First-principles data

According to r²SCAN, the 197Au Mössbauer spectrum of CaIrAuGa2 (P4/nmm) has a quadrupole splitting (Au) of 1.36 mm/s, a field gradient Vzz (Au) of 12.8 ×10²¹ V/m² and a field gradient's asymmetry (Au) of 0.00. At the r²SCAN level, Ti$_4$Mn$_3$Co (P4/mmm) shows a magnon bandwidth of 473 meV. According to r²SCAN, V5W4Mn (P4/mmm) has a Curie temperature of 1280 K. At the r2SCAN+rVV10 with HSE06 band edges level, CrB-type TaB(111) on a rhombohedral BiAlO$_3$(11$\bar{2}$0) substrate (remark: this method failed a lab check: a barrier's change between two metals on one substrate) shows an electron barrier of 0.83 eV. According to r²SCAN, SmPtGa (Pnma) has a field gradient Vzz (Pt) of 28.1 ×10²¹ V/m² and a field gradient's asymmetry (Pt) of 0.25. According to r2SCAN+rVV10, Ba$_6$RhP$_2$ (C2/m) has a calculated band gap of 0.00 eV. At the r2SCAN shifted to the HSE06 gap level, RbLiBiF6 (P-31c) shows a calculated onset above band gap of 0.13 eV, an onset of direct absorption at 10 per μm of 1.63 eV and an efficiency of an ideal solar cell 0.5 μm thick by direct absorption of 5.2 %. According to r²SCAN, CaPdP (P$\bar{6}$m2) has a daylight through a 10 nm film of 40 %. According to r2SCAN+rVV10, AuSeO$_4$ (P$\bar{1}$) (absolute temperature 300 K) has a median free path (heat carriers) of 7.9 nm and a median lifetime (heat carriers) of 5.5 ps. At the r²SCAN level, the 197Au Mössbauer parameters of BaMg$_2$Au$_2$Ga$_2$ (R$\bar{3}$m) shows a quadrupole splitting (Au) of 1.84 mm/s, a field gradient Vzz (Au) of 17.4 ×10²¹ V/m² and a field gradient's asymmetry (Au) of 0.00. At the r2SCAN+rVV10 level, C11H13N5 (P-1) shows a mean Bader charge (H) of 0.08 e. According to r2SCAN + spin-orbit coupling, Ti$_4$VZn (C2/m) has a magnetic anisotropy constant of 0.0051 MJ/m³ and a magnetic anisotropy energy of 0.0031 meV per magnetic atom.